r2SCAN predicts that substitutional Ni (on Ti) at the (011) twin interface in Strukturbericht C54 TiSi2 (solute density 0.88 per nm², axis labels chosen so that a < b < c) (remark: not checked against measurements) has an E_seg (best site, relative to the matching site in bulk TiSi2, negative if bound) of -0.10 eV.